DFT results

| compound | system | theory | remark | ruthenium 3d5/2 electron binding energy below the Fermi level after calibration against a single experimental peak [eV] | binding energy offset of the ruthenium 3d5/2 photoemission peak from the substrate's own peak [eV] |
|---|---|---|---|---|---|
| clean Ru(0001) | surface Ru atom (bonded to 9 Ru, and to F of the adsorbate; level with the adsorbate-free surface's top heavy atom; one of 6 alike) beside reacted XeF2 (split into Xe (on Ru) and 2 × F (on Ru)), adsorption density 0.99 nm⁻² | PBEsol ΔSCF on r2SCAN+rVV10 geometries | its lab check passed, but had no case like this; other products may be lower | 279.74 | -0.26 |